r2SCAN+rVV10 run on tetragonal MnPt(101)/tetragonal Ir₃Si(101) stack finished: separation work = 4.33 J m⁻², closest atomic contact across the interface = 2.53 Å, work function difference (MnPt minus Ir₃Si) = -0.0690 eV
HSE06 run on MgVSiO4 (Imma) finished: calculated band-gap energy = 3.93 eV
HSE06 + spin-orbit coupling run on junction between Cd₀.₅Zn₀.₅Se and MgSe on a (001) Zn₀.₆₂₅Cd₀.₃₇₅Se substrate finished: CBO (MgSe relative to Cd0.5Zn0.5Se) = 0.932 eV, VBO (Cd0.5Zn0.5Se relative to MgSe) = 0.861 eV, calculated bandgap of Cd0.5Zn0.5Se = 1.74 eV, calculated bandgap of MgSe = 3.54 eV
r²SCAN run on film of Zr on Ge(110) finished: interface energy per unit area = -1.68 J m⁻²
r2SCAN+rVV10 with HSE06 band edges run on cubic Li₂Te(110)/cubic Li₂AgSb(100), coincidence cell 3 finished: VBO (Li₂Te relative to Li₂AgSb) = -2.42 eV, CBO (Li₂Te relative to Li₂AgSb) = -0.167 eV
r2SCAN+rVV10 run on Ni(001) coating on polar orthorhombic hafnia-structured ZrO₂(100) finished: equilibrium interface separation deq = 1.52 Å
r2SCAN+rVV10 run on cubic V(100)/cubic Ge(100) stack finished: closest atomic contact across the interface = 2.40 Å, dipole-induced potential shift at the interface = -0.650 eV
r²SCAN run on trigonal Sc₆CN₂ (P-31m, no. 162) finished: bulk modulus B = 97 GPa
r²SCAN run on Li2TaIr4Al (P4/mmm) finished: calculated band-gap energy = 0.00 eV
r2SCAN+rVV10 run on BiTeI/HfSeS bilayer finished: adhesion energy = 11.7 meV/Å^2, interface spacing = 3.51 Å, interface dipole (ID) = -0.0435 eV
r2SCAN+rVV10 with HSE06 band edges run on Fm-3m MgO(100) on Fd-3m MgRh2O4(110), fit 2 finished: VBO (MgO relative to MgRh₂O₄) = -0.780 eV, CBO (MgO relative to MgRh₂O₄) = 2.80 eV
r2SCAN+rVV10 with HSE06 band edges run on SnS₂/GaS bilayer (remark: this method failed a lab check: barrier for holes) finished: VBO (GaS relative to SnS₂) = 0.569 eV
r2SCAN+rVV10 with HSE06 band edges run on cubic CuBr(110)/rhombohedral LaAlO₃(10-14) finished: VBO (CuBr relative to LaAlO₃) = 2.64 eV, CBO (CuBr relative to LaAlO₃) = -0.420 eV
r2SCAN+rVV10 with HSE06 band edges run on cubic SrO(100)/rhombohedral MgCN₂(11-20), coincidence cell 3 finished: VBO (SrO relative to MgCN₂) = 0.100 eV, CBO (SrO relative to MgCN₂) = -0.151 eV
r2SCAN+rVV10 run on cubic TiN(100)/cubic Ir₂P(100) stack finished: closest atomic contact across the interface = 2.17 Å, work function difference (TiN minus Ir₂P) = -2.30 eV
r2SCAN+rVV10 with HSE06 band edges run on tetragonal ZnF₂(101)/tetragonal SnO₂(101), coincidence cell 3 finished: VBO (ZnF₂ relative to SnO₂) = -1.24 eV, CBO (ZnF₂ relative to SnO₂) = 2.06 eV
r2SCAN+rVV10 run on Pm-3m PrB6(111) on P-3m1 MgBr2(0001) (remark: this method failed a lab check: work of separation) finished: separation work = 0.254 J m⁻²
r2SCAN+rVV10 with HSE06 band edges run on cubic KF(100)/orthorhombic CsS(101) finished: VBO (KF relative to CsS) = -3.93 eV, CBO (KF relative to CsS) = 1.77 eV
r2SCAN+rVV10 with HSE06 band edges run on cubic LiF(100)/tetragonal Ga₂AsP(001) [zincblende (100)] finished: VBO (LiF relative to Ga₂AsP) = -5.66 eV, CBO (LiF relative to Ga₂AsP) = 4.43 eV
r2SCAN+rVV10 with HSE06 band edges run on cubic Rb₂S(111)/orthorhombic BiGaO₃(010) finished: VBO (Rb₂S relative to BiGaO₃) = 0.497 eV, CBO (Rb₂S relative to BiGaO₃) = 0.516 eV
r2SCAN+rVV10 with HSE06 band edges run on cubic NaCl(100)/cubic SrMnO₃(100) finished: VBO (NaCl relative to SrMnO₃) = -0.224 eV, CBO (NaCl relative to SrMnO₃) = 4.51 eV
dielectric-dependent PBE0 run on amorphous HfMgO₃/GaN (remark: a learned potential made the glass) finished: calculated energy gap of the insulator = 6.17 eV
r²SCAN run on (113)-oriented tetragonal HfNi₄Be₂Si₂ surface (P4/mmm, no. 123), no spin finished: surface energy = 2.13 J m⁻²
HSE06 + spin-orbit coupling run on junction between In₀.₂₅Ga₀.₇₅As₀.₃₁₂₅Sb₀.₆₈₇₅ and In₀.₁₈₇₅Al₀.₈₁₂₅As₀.₂₅Sb₀.₇₅ on a (001) InAs substrate finished: CBO (In₀.₁₈₇₅Al₀.₈₁₂₅As₀.₂₅Sb₀.₇₅ relative to In₀.₂₅Ga₀.₇₅As₀.₃₁₂₅Sb₀.₆₈₇₅) = 0.771 eV, VBO (In₀.₂₅Ga₀.₇₅As₀.₃₁₂₅Sb₀.₆₈₇₅ relative to In₀.₁₈₇₅Al₀.₈₁₂₅As₀.₂₅Sb₀.₇₅) = 0.355 eV, calculated bandgap of In₀.₂₅Ga₀.₇₅As₀.₃₁₂₅Sb₀.₆₈₇₅ = 0.336 eV, calculated bandgap of In₀.₁₈₇₅Al₀.₈₁₂₅As₀.₂₅Sb₀.₇₅ = 1.46 eV